DFT results

| crystal | space group | functional | spontaneous volume magnetostriction ω_s relative to the non-magnetic state [%] | magnetic deformation Σ_M [%] |
|---|---|---|---|---|
| LaMnFeSi2 | I-4m2 | r2SCAN | 5.65 | 1.11 |